Calculated properties

We ran ωB97M-V//ωB97X-D3(BJ) on the gas-phase electron-impact dissociative ionization ScH2(OH) + e⁻ → H⁺ + ScH(OH) + 2e⁻ (remark: not checked against measurements) and found that its thermochemical threshold energy at 0 K is 16.54 eV.
When the gas-phase electron-impact dissociative ionization AlH3(C2H4) + e⁻ → H⁺ + AlH2(C2H4) + 2e⁻ is calculated with CCSD(T)//ωB97X-D3(BJ) (remark: not checked against measurements), the thermochemical threshold energy at 0 K is 16.50 eV.
When the gas-phase dissociative ionization e⁻ + CH2FCH2F → CH2FCH2 + F⁺ + 2 e⁻ (parent molecule: 1,2-difluoroethane) is calculated with ωB97M-V//ωB97X-D3(BJ), the thermochemical threshold energy at 0 K is 22.22 eV.
We ran PBE0-D3(BJ)//ωB97X-D3(BJ) on the gas-phase dissociative electron attachment e⁻ + HfCpH → HfCp⁻ + H (remark: not checked against measurements; a ground state's spin is unsure; a structure keeps a stray imaginary mode) and found that its thermochemical threshold energy at 0 K is 2.52 eV.
We ran B2GP-PLYP-D3(BJ)//ωB97X-D3(BJ) on the fragmentation of gaseous Sr(OH)2 into Sr(OH) and OH⁻ upon electron capture (remark: not checked against measurements) and found that its thermochemical threshold energy at 0 K is 2.67 eV.
We ran r2SCAN-D4//ωB97X-D3(BJ) on the gas-phase dissociative ionization e⁻ + ZnEt(OtBu) → ZnEt⁺ + OtBu + 2 e⁻ (remark: not checked against measurements) and found that its thermochemical threshold energy at 0 K is 10.71 eV.
When the gas-phase dissociative electron attachment e⁻ + Te(OMe)2 → Te(OMe)⁻ + OCH3 is calculated with B2GP-PLYP-D3(BJ)//ωB97X-D3(BJ) (remark: not checked against measurements), the thermochemical threshold energy at 0 K is 0.55 eV.
We ran B2GP-PLYP-D3(BJ)//ωB97X-D3(BJ) on the gas-phase dissociative ionization e⁻ + Fe(OH)(Me-amd) → Fe(OH) + Me-amd⁺ (rearranged) + 2 e⁻ (Me-amd: N,N'-dimethylacetamidinato) (remark: not checked against measurements; a ground state's spin is unsure) and found that its thermochemical threshold energy at 0 K is 12.29 eV.
We ran B2GP-PLYP-D3(BJ)//ωB97X-D3(BJ) on the gas-phase dissociative ionization e⁻ + SnH2(tBu) → SnH(tBu)⁺ + H + 2 e⁻ (remark: not checked against measurements) and found that its thermochemical threshold energy at 0 K is 9.32 eV.
When the gas-phase dissociative ionization e⁻ + Ir(CO)2 → Ir(CO)⁺ + CO + 2 e⁻ is calculated with r2SCAN-D4//ωB97X-D3(BJ) (remark: not checked against measurements), the thermochemical threshold energy at 0 K is 10.99 eV.
When the gas-phase dissociative electron attachment e⁻ + NiF(dmap) → Ni(dmap)⁻ + F (dmap: 1-dimethylamino-2-propoxo) is calculated with B2GP-PLYP-D3(BJ)//ωB97X-D3(BJ) (remark: not checked against measurements; a ground state's spin is unsure; an electronic state is unsure), the thermochemical threshold energy at 0 K is 5.41 eV.
When the MoH⁻ + Cl dissociation channel of electron attachment to an isolated MoHCl molecule is calculated with PBE0-D3(BJ)//ωB97X-D3(BJ) (remark: not checked against measurements; a ground state's spin is unsure), the thermochemical threshold energy at 0 K is 3.50 eV.
When the gas-phase dissociative ionization e⁻ + GeMe3(CH2tBu) → GeMe2(CH2tBu) + CH3⁺ + 2 e⁻ is calculated with B2GP-PLYP-D3(BJ)//ωB97X-D3(BJ) (remark: not checked against measurements), the thermochemical threshold energy at 0 K is 13.11 eV.
When dissociative electron capture by gaseous ZrOBr2 to give ZrOBr + Br⁻ is calculated with r2SCAN-D4//ωB97X-D3(BJ) (remark: not checked against measurements), the thermochemical threshold energy at 0 K is 1.07 eV.
When the gas-phase dissociative ionization e⁻ + dmae → (CH3)2NCH2CH2⁺ (rearranged) + O + 2 e⁻ (parent molecule: 2-dimethylaminoethoxyl radical) is calculated with r2SCAN-D4//ωB97X-D3(BJ) (remark: not checked against measurements), the thermochemical threshold energy at 0 K is 9.02 eV.
We ran r2SCAN-D4//ωB97X-D3(BJ) on the gas-phase dissociative ionization e⁻ + nBuNH2 → CH3CH2CH2CHNH2 + H⁺ + 2 e⁻ (parent molecule: butylamine) and found that its thermochemical threshold energy at 0 K is 17.26 eV.
When the gas-phase ion-pair formation e⁻ + WO2I2 → WO2I⁺ + I⁻ + e⁻ is calculated with PBE0-D3(BJ)//ωB97X-D3(BJ) (remark: not checked against measurements), the thermochemical threshold energy at 0 K is 9.39 eV.
When the gas-phase dissociative electron attachment e⁻ + MoCpH → MoCp⁻ + H is calculated with ωB97M-V//ωB97X-D3(BJ) (remark: not checked against measurements; a ground state's spin is unsure), the thermochemical threshold energy at 0 K is 2.17 eV.
When the gas-phase electron-impact dissociative ionization GaH2Cl + e⁻ → Cl⁺ + GaH2 + 2e⁻ is calculated with ωB97M-V//ωB97X-D3(BJ) (remark: not checked against measurements), the thermochemical threshold energy at 0 K is 17.54 eV.
We ran CCSD(T)//ωB97X-D3(BJ) on the process e⁻ + In(SiH3) → In⁻ + SiH3 (DEA, gas phase) (remark: not checked against measurements; an atom's spin-orbit lowering may be too small) and found that its thermochemical threshold energy at 0 K is 1.72 eV.
We ran PBE0-D3(BJ)//ωB97X-D3(BJ) on the gas-phase electron-impact dissociative ionization SbFCl2 + e⁻ → Cl⁺ + SbFCl + 2e⁻ (remark: not checked against measurements) and found that its thermochemical threshold energy at 0 K is 16.45 eV.
When the gas-phase dissociative electron attachment e⁻ + Co(MeCp)2 → Co(MeCp) + MeCp⁻ is calculated with r2SCAN-D4//ωB97X-D3(BJ) (remark: not checked against measurements), the thermochemical threshold energy at 0 K is 2.55 eV.
We ran r2SCAN-D4//ωB97X-D3(BJ) on the gas-phase dissociative electron attachment e⁻ + SiH(NEt2) → Si(NEt2) + H⁻ (remark: not checked against measurements) and found that its thermochemical threshold energy at 0 K is 2.39 eV.
We ran B2GP-PLYP-D3(BJ)//ωB97X-D3(BJ) on the gas-phase dissociative ionization e⁻ + BH2Ph → BH2 + Ph⁺ + 2 e⁻ (remark: not checked against measurements) and found that its thermochemical threshold energy at 0 K is 13.29 eV.